Compound  Theory  Remark  Grain boundary energy [J/m²]
the Σ51 (551)[1-10] symmetric tilt grain boundary in fcc Cu  GGA-PBEsol  the same calculation in r2SCAN missed its lab check  0.832